First-principles data

Calculations on Ba₃Y₄O₉ in No. 146 with TASK yield a calculated E_g,dir^TASK − E_g,fund^TASK of 0.07 eV.
Calculations on Sr(PF₆)₂ in No. 115 with TASK yield a calculated E_g,dir^TASK − E_g,fund^TASK of 0.02 eV.
With TASK, we obtain for SrSeCl in C2/m a calculated E_g,dir^TASK − E_g,fund^TASK of 0.00 eV.
With TASK, we obtain for YTeCl in No. 59 a calculated E_g,dir^TASK − E_g,fund^TASK of 0.39 eV.